Computed values

We ran PET-OMAD-S (machine-learned potential) on La2Sc3GaN6 in Pm and found that its lowest ω_opt(Γ) (< 0 if imaginary) is 39.17 1/cm. When ordered PtIn0.75Al0.25 in #139 is calculated with PET-OMAD-S (machine-learned potential), the lowest ω_opt(Γ) (< 0 if imaginary) is 34.62 1/cm. We ran MACE-MPA-0 (machine-learned potential) on Mo5Sb4 in #87 and found that its lowest ω_opt(Γ) (< 0 if imaginary) is 65.73 1/cm. When Cu2NiSn in #123 (-3% uniaxial strain along [110]) is calculated with r2SCAN, the lowest ω_opt(Γ) (< 0 if imaginary) is 119.1 1/cm.